HSE06 ΔSCF on r2SCAN+rVV10 geometries run on hydroxylated m-HfO2(-111) slab with 2.3 singly coordinated and 2.3 bridge-bonded OH groups per nm² of surface, Cl atom (bonded to Si, and to Hf of the surface; Cl-Si 2.14 Å, Cl-surface Hf 2.99 Å) of intact adsorbed Si(nPr)Cl3, coverage 0.76 per nm² (remark: its lab check passed, but had no case like this; at best metastable, as a reacted form is lower) finished: EB(Cl 2p3/2) (adsorbate-free surface E_vac = 0, calibrated to one experimental line) = 204.93 eV
r2SCAN ΔSCF on r2SCAN+rVV10 geometries run on bare β-Si3N4(10-10), Cl atom (bonded to Si of the surface) of reacted AlMe2Cl (split into CH3Al (on N), CH3 (on Si) and Cl (on Si)), coverage 0.76 per nm² (remark: its lab check passed, but had no case like this; other products may be lower) finished: EB(Cl 2p3/2) (adsorbate-free surface E_vac = 0, calibrated to one experimental line) = 205.66 eV
HSE06 ΔSCF on r2SCAN+rVV10 geometries run on amorphous InGaZnO4 with 6.9 OH groups/nm², Cl atom (bonded to B) of intact adsorbed BCl3, coverage 0.86 per nm² (remark: its lab check passed, but had no case like this; one small patch, and a learned potential made the glass; the surface is metastable, as it has a lower form; a bond of the surface opens) finished: EB(Cl 2p3/2) (adsorbate-free surface E_vac = 0, calibrated to one experimental line) = 204.10 eV
RPBE ΔSCF on r2SCAN+rVV10 geometries run on Mo(110)-(2×1) with 0.5 ML of O in threefold hollow sites, Cl atom (in Cl3Ti; bonded to Ti, and to Mo of the surface) of the adsorbed product of the step TiCl4 → TiCl3* + Cl*, coverage 0.89 per nm² (remark: its lab check passed, but had no case like this; the product may have lower forms) finished: Cl 2p3/2 binding energy (referenced to the Fermi level, calibrated to one measured line) = 198.78 eV
PBEsol ΔSCF on r2SCAN+rVV10 geometries run on Si(100)-(2×1):Cl with Cl–Si–Si–Cl dimers, surface Cl atom (bonded to Si; 1.1 Å below the adsorbate-free surface's top heavy atom) beside intact adsorbed 1,3-dimethylimidazol-2-ylidene, coverage 0.85 per nm² (remark: a bond of the surface opens) finished: EB(Cl 2p3/2) (adsorbate-free surface E_vac = 0, calibrated to one experimental line) = 202.90 eV
PBEsol ΔSCF on r2SCAN+rVV10 geometries run on H/Ru(0001) (1 ML, fcc hollow), Cl atom (in ClF; bonded to F, and to Ru of the surface) of reacted ClF3 (split into ClF2 (on Ru) and F (on Ru)), coverage 0.99 per nm² (remark: its lab check passed, but had no case like this; other products may be lower) finished: Cl 2p3/2 binding energy (referenced to the Fermi level, calibrated to one measured line) = 199.29 eV
r2SCAN ΔSCF on r2SCAN+rVV10 geometries run on bare NiSi (010) substrate (Pnma axes, b < a, c), Cl atom (bonded to Si of the surface) of reacted TiCl4 (split into Cl3Ti (on Ni and Si) and Cl (on Si)), coverage 0.89 per nm² (remark: its lab check passed, but had no case like this; the thin slab distorts; the surface is metastable, as it has a lower form; other products may be lower) finished: Cl 2p3/2 binding energy (referenced to the Fermi level, calibrated to one measured line) = 198.40 eV
r2SCAN ΔSCF on r2SCAN+rVV10 geometries run on bare Ir(111), Cl atom (in CH3Cl2Si; bonded to Si) of reacted SiMeCl3 (split into CH3Cl2Si (on Ir) and Cl (on Ir)), coverage 0.98 per nm² (remark: its lab check passed, but had no case like this; other products may be lower) finished: Cl 2p3/2 binding energy (referenced to the Fermi level, calibrated to one measured line) = 198.73 eV
HSE06 ΔSCF on r2SCAN+rVV10 geometries run on SiO2(101) (α-cristobalite, single SiOH: 4.9 nm⁻²), Cl atom (in Cl4Ta; bonded to Ta) of the adsorbed product of the step O-H* + TaCl5 → O-TaCl4* + HCl, coverage 0.61 per nm² (remark: its lab check passed, but had no case like this; the product may have lower forms) finished: EB(Cl 2p3/2) (adsorbate-free surface E_vac = 0, calibrated to one experimental line) = 205.44 eV
RPBE ΔSCF on r2SCAN+rVV10 geometries run on bare Rh(111), Cl atom (bonded to 3 Rh of the surface) of adsorbed atomic Cl, coverage 1.01 per nm² finished: Cl 2p3/2 binding energy (referenced to the Fermi level, calibrated to one measured line) = 198.73 eV
r2SCAN ΔSCF on r2SCAN+rVV10 geometries run on W(110) (clean surface), Cl atom (bonded to Hf, and to W of the surface; one of 3 alike) of intact adsorbed HfCl4, coverage 0.88 per nm² (remark: its lab check passed, but had no case like this) finished: Cl 2p3/2 binding energy (referenced to the Fermi level, calibrated to one measured line) = 198.69 eV
r2SCAN ΔSCF on r2SCAN+rVV10 geometries run on (0001)-oriented α-Al2O3 with its surface hydroxylated to 15.3 bridging OH per nm², Cl atom (in Cl2Hf; bonded to Hf; accepting an H bond from O) of the adsorbed product of the step O-H* + O-HfCl3* → (O)2HfCl2* + HCl (earlier: HfCl4 binds at O-H and loses Cl as HCl), coverage 0.73 per nm² (remark: its lab check passed, but had no case like this; the product may have lower forms) finished: EB(Cl 2p3/2) (adsorbate-free surface E_vac = 0, calibrated to one experimental line) = 202.76 eV
HSE06 ΔSCF on r2SCAN+rVV10 geometries run on clean GaN(10-10) surface, Cl atom (in Cl2MoO2; bonded to Mo, and to Ga of the surface) of reacted MoO2Cl2 (split into ClMoO2 (on Ga and N) and Cl (on Ga)), coverage 1.01 per nm² (remark: its lab check passed, but had no case like this; other products may be lower) finished: EB(Cl 2p3/2) (adsorbate-free surface E_vac = 0, calibrated to one experimental line) = 203.90 eV
PBEsol ΔSCF on r2SCAN+rVV10 geometries run on bare, unpassivated (-111) surface of the monoclinic polymorph of ZrO2, Cl atom (in ClH2Si; bonded to Si, and to Zr of the surface) of reacted SiH2Cl2 (split into ClH2Si (on O and Zr) and Cl (on Zr)), coverage 0.75 per nm² (remark: its lab check passed, but had no case like this; other products may be lower) finished: EB(Cl 2p3/2) (adsorbate-free surface E_vac = 0, calibrated to one experimental line) = 205.14 eV
PBEsol ΔSCF on r2SCAN+rVV10 geometries run on GaAs(110) with one OH on each surface Ga atom and one H on each surface As atom, Cl atom (in Cl3Hf; bonded to Hf; Cl-Hf 2.36 Å) of the adsorbed product of the step O-H* + HfCl4 → O-HfCl3* + HCl, coverage 0.74 per nm² (remark: its lab check passed, but had no case like this; the surface is metastable, as it has a lower form; the product may have lower forms) finished: EB(Cl 2p3/2) (adsorbate-free surface E_vac = 0, calibrated to one experimental line) = 203.12 eV
RPBE ΔSCF on r2SCAN+rVV10 geometries run on clean NiAl(110) surface, Cl atom (bonded to 2 Al and Ni of the surface) of reacted SOCl2 (split into OS (on Al and Ni) and 2 × Cl (on Al and Ni)), coverage 1.08 per nm² (remark: its lab check passed, but had no case like this; other products may be lower) finished: Cl 2p3/2 binding energy (referenced to the Fermi level, calibrated to one measured line) = 198.79 eV